Calculated properties

We ran harmonic transition-state theory on RPBE//rev-vdW-DF2 on Al(CH₃)* + H* → Al* + CH₄* on the Mo(110) surface (remark: only an estimate, as no saddle converged) and found that its log10 of the forward rate constant in site⁻¹ s⁻¹ at 200 °C and unit coverages is -7.3, its log10 of the forward rate constant in site⁻¹ s⁻¹ at 300 °C and unit coverages is -4.1, its log10 of the forward rate constant in site⁻¹ s⁻¹ at 400 °C and unit coverages is -1.9 and its common logarithm of the rate constant of the back reaction in s⁻¹ per site, at 300 °C and unit coverages is 0.7.

When a C atom (bonded to 3 H and N; one of 10 alike) of intact adsorbed Ta(NMe2)5 on Ir(111) (clean surface) (surface concentration Γ = 0.98 nm⁻²) is calculated with PBEsol ΔSCF on r2SCAN+rVV10 geometries (remark: not checked against measurements; partly dissociated, with a bond stretched by over 18%; the hole is probably overscreened in this small cell; a charge-transfer final state, so the main line may lie higher), the ΔEB(C 1s) relative to C bound to 3 H and N in PDMAT vapor, vacuum-referenced by adding the adsorbate-free surface's work function is 0.69 eV.

We ran transition-state theory on ωB97M-V//PBE0-D3(BJ) on the gas-phase reaction Rh(C5Me5)(CO)2 + H2 → RhH(CO)2 + C5Me5H (remark: not checked against measurements; the saddle lies below the separated products; oxidative addition wasn't searched) and found that its log10 of the effective first-order rate constant in s⁻¹ for 100 Pa of coreactant at 200 °C is -14.2, its log10 of the effective first-order rate constant in s⁻¹ for 100 Pa of coreactant at 300 °C is -11.1 and its log10 of the effective first-order rate constant in s⁻¹ for 100 Pa of coreactant at 400 °C is -8.9.

We ran HISS on substitutional N at the O site in a-InGaZnO with In:Ga:Zn = 4:2:3 (for EF at the conduction band minimum and ½N₂ and ½O₂ reservoirs, at the oxygen site formerly bound to gallium at 1.89 and 1.92 Å and indium at 2.29 and 2.30 Å) (remark: a learned potential made the glass; not checked against measurements, and a related check on crystals missed; one site in one model) and found that its formation energy in charge state +1 is 5.74 eV and its formation energy in charge state -1 is 3.35 eV.

When Si–C bond cleavage in the low-k organosilicate cluster model Si(OH)₃–CH₃ by OH⁻ with N(CH₃)₄⁺ in aqueous solution (3 more waters included explicitly, 1 mol dm⁻³ etchant with its components already associated, proceeds associatively) is calculated with LC-ωPBE-D3(BJ)/SMD//B3LYP-D4 (remark: this method missed its lab check; B3LYP-D4 and ωB97M-V disagree, so the saddle may be misplaced), the effective activation Gibbs energy at 25 °C (maximum rise above the lowest preceding minimum, reactants included) is 138.1 kJ mol⁻¹ and the log10(k_Eyring/s⁻¹) per bond at 25 °C with 1 mol/L pre-associated etchant is -11.4.

We ran LDA on rutile-phase TiO₂ containing 2 Al in place of Ti and 1 vacant O site per 16 formula units (most stable candidate in the search, -2% biaxially strained (101) layer with P1 symmetry, rutile prototype axes) (remark: the same calculation in PBEsol on the r2SCAN+rVV10 structure missed its lab check; the rutile cell can't hold a distortion that may lower it; for one orientation of the dopants) and found that its optical dielectric constant along the a axis is 6.41, its high-frequency dielectric constant along b is 6.35 and its high-frequency dielectric constant along c is 7.69.

When Bi_Zr in monoclinic ZrO₂ in P2₁/c (charge -1, atom: O with 3 Zr at 2.13 to 2.22 Å and 1 Bi at 2.42 Å, 2.4 Å from the defect) is calculated with HSE06 ΔSCF on r2SCAN geometries (remark: such values missed their lab check), the O 1s core-level shift relative to the same site in the perfect crystal is -0.57 eV and the O 1s XPS chemical shift vs. the mean of all oxygen sites in the defect-free crystal is -0.32 eV.

We ran r²SCAN on a Zn atom (bonded to 3 O and 1 H; to 4 O without the defect; 1.91 Å from the defect) at an O vacancy holding two H (charge 0; as two H on metals; the missing O was bonded to 2 Ga and 1 Zn; nearest metals Ga at 1.9 Å, Zn at 2.1 Å, Ga at 2.2 Å, In at 3.4 Å and Ga at 3.7 Å) in a-InGaZnO₄ at a low density of 5.24 g/cm³ (remark: such values missed their lab check; a learned potential made the glass) and found that its zinc-67 quadrupolar coupling C_Q is 34.5 MHz and its ηQ is 0.51.

We ran optB88-vdW//rev-vdW-DF2 on Ru(acac)2(CO)2 adsorbed on Ru(0001) precovered with 13.2 Al per nm² (1.59 nm² cell, acac: acetylacetonate) (remark: the same calculation in rev-vdW-DF2 missed its lab check on clean surfaces; the surface itself rearranges; the search may have missed a lower arrangement of the layer) and found that its Ead (negative = bound) is -2.73 eV and its change in adsorption energy relative to the clean surface (positive = weaker binding) is 0.03 eV.

When tetraisopropoxohafnium adsorbed on clean TiN(100) (1.78 nm² periodic slab model) is calculated with RPBE//r2SCAN+rVV10 (remark: not checked against measurements), the E_ads of the molecule (negative = bound) is 0.36 eV.

We ran scalar-relativistic ωB97M-V on an isolated pair of neutral Si atoms (lowest electronic state found, relative to the separate atoms) (remark: not checked against measurements) and found that its interatomic potential at 0.9 Å is 75.85 eV, its interatomic potential at 1 Å is 51.03 eV, its interatomic potential at 1.1 Å is 34.59 eV, its interatomic potential at 1.2 Å is 23.08 eV, its interatomic potential at 1.3 Å is 14.77 eV and its interatomic potential at 1.4 Å is 8.776 eV.

When the solute element Mo at the (111)-oriented free surface of Cu in Fm-3m (Mo dopant occupying a surface Cu lattice site in the middle of the terrace, one dopant per 7.6 Å step length, non-reconstructed (332) vicinal slab, 11.7 Å terraces, close-packed B-step with a triangular microfacet) is calculated with PBEsol, the magnetic moment on the Mo atom is 0.0 μ_B.

When the reaction [C2H3O2]* + Mo(cht)(CO)3 → [C2H3O2]Mo(cht)(CO)2* + CO (Mo(cht)(CO)3 = tricarbonyl(cycloheptatriene)molybdenum) at a full inhibitor layer of acetic acid (bound by AcOH + NH2* → C2H3O2* + NH3; 4.3 per nm²), less one molecule per cell, on a-Si₃N₄ slab terminated by NH₂ (4.3 nm⁻²) and NH (4.3 nm⁻²) (1.16 nm² supercell, gas pressure 10 Pa) is calculated with transition-state theory on HSE06-D3(BJ)//r2SCAN+rVV10 (remark: not checked against measurements; its edge-sharing tetrahedra may be unusually reactive; one patch of a glass that a learned potential made; the separated products may be too high; the slab has a lower form; with estimated vibrations), the EA (Arrhenius) for volatile product desorption at 250 °C is 0.74 eV and the lg(k_des/s⁻¹) for gaseous product desorption, T = 250 °C is 6.6.

When La-substituted wurtzite AlN (33.3% cation-site substitution) ((0001) layer biaxially strained by -1%, one Al₃₂La₁₆N₄₈ quasirandom cell, no configurational averaging) is calculated with LDA (remark: not checked against measurements), the a is 3.314 Å and the lattice constant c is 5.396 Å.

When the gas-phase dipolar dissociation e⁻ + GaH₃(NH₃) → GaH₃⁻ + NH₃⁺ + e⁻ is calculated with ωB97M-V//ωB97X-D3(BJ) (remark: not checked against measurements), the reaction threshold energy from thermochemistry at 0 K is 10.67 eV.

When AlClI* → AlI* + Cl* on Al/Ir-terminated IrAl(110) is calculated with optB88-vdW//rev-vdW-DF2 (remark: this method puts whole depositions too far uphill), the ΔE_rxn (species adsorbed separately) is 0.32 eV.

We ran B2GP-PLYP-D3(BJ)//ωB97X-D3(BJ) on the gas-phase dissociation Ti(OiPr)4 → Ti(OiPr)3 + OiPr (remark: not checked against measurements) and found that its bond dissociation energy at 0 K is 4.36 eV.

We ran HSE06 on an O vacancy near where Al₂O₃ meets the (0001) face of 4H-SiC (3.4 Å into the amorphous Al2O3 from interface 1, the Si face, (0001), of 4H-SiC against Al2O3, at a site bonded to 3 Al, Fermi level at the VBM of 4H-SiC, against O2 molecules) (remark: one site in one model; not checked against measurements) and found that its defect formation energy in charge state 0 is 6.75 eV.

When gaseous CF2CHCF2 is calculated with ωB97M-V//ωB97X-D3(BJ) (remark: not checked against measurements), the adiabatic electron affinity (AEA) is 0.97 eV.

We ran LAK on r2SCAN geometries on an In atom (bonded to 5 O; 3.57 Å from the defect) at an O vacancy holding one H (charge +1; as H on metal; the missing O was bonded to 1 In and 3 Ga; nearest metals Ga at 2.0 Å, In at 2.3 Å, Ga at 2.4 Å, Ga at 2.9 Å and In at 3.6 Å) in amorphous indium gallium oxide with an atomic In:Ga ratio of 1:5 (remark: such values missed their lab check, which had only other elements; a learned potential made the glass) and found that its ¹¹⁵In nuclear quadrupole coupling constant (C_Q) is -147 MHz.

We ran B2GP-PLYP-D3(BJ)//ωB97X-D3(BJ) on the gas-phase dissociative ionization e⁻ + Ru(CO)(PMe3) → Ru(CO) + PMe3⁺ + 2 e⁻ (remark: not checked against measurements; a ground state's spin is unsure) and found that its reaction threshold energy from thermochemistry at 0 K is 9.94 eV.

We ran PBEsol on the (011) twin boundary of MnP-structure NiSi doped with C on an interstitial site (solute concentration at the boundary of 1 atom/0.66 nm²) (remark: not checked against measurements) and found that its ΔW_sep per solute atom (Rice-Wang), solute at the most stable site of either fracture surface, negative for embrittlement is -1.05 eV.

When the C_O-F_O associate in bixbyite In₂O₃ (most stable geometry for each charge state) is calculated with r²SCAN (remark: the pair may not be bound; not checked against measurements), the ΔV_rel (q = +3, EF = EV) is 15.9 Å^3, the relaxation volume of the defect with charge +3, electron chemical potential at the CBM is 32.1 Å^3, the biaxial strain coefficient of the defect formation energy ((001) plane, tensile positive), lowest value over all orientations, charge state +3, Fermi energy at the valence-band edge is -264 meV/%, the maximum dE_f/dε over defect orientations for biaxial tensile strain in the (001) plane, q = +3, EF at the VBM is -71 meV/%, the strain sensitivity of the defect formation energy under [110] uniaxial tensile stress, signed minimum over orientations (q = +3, Fermi level at VBM) is -97 meV/% and the maximum strain derivative of the defect formation energy over orientations, uniaxial tension along [110], charge state +3, Fermi level at the VBM is 33 meV/%.

We ran scalar-relativistic ωB97M-V on the Sn + Hg system (two neutral atoms in free space) (lowest electronic state found, unrestricted calculation) (remark: unlike r2SCAN's) and found that its net number of unpaired electrons at 0.4 Å is 0.00.